Calculated properties

formula; symmetry; functional; result
Tl₃Cd₂Cl₇; Pbam; r2SCAN+rVV10; "Cd–Cl nearest-neighbor distance 2.49 Å; Tl–Cl nearest-neighbor distance 3.11 Å"
Co₃MnS₄; P4̄3m; r2SCAN; "Mn–S nearest-neighbor distance 2.27 Å; Co–S nearest-neighbor distance 2.31 Å"
FeNiP; I-4m2; r2SCAN; "Fe–P nearest-neighbor distance 2.28 Å; Ni–P nearest-neighbor distance 2.28 Å"
Na₃ZnB₅O₁₀; P2₁/c; r2SCAN; "B–O nearest-neighbor distance 1.33 Å; Zn–O nearest-neighbor distance 1.93 Å; Na–O nearest-neighbor distance 2.27 Å"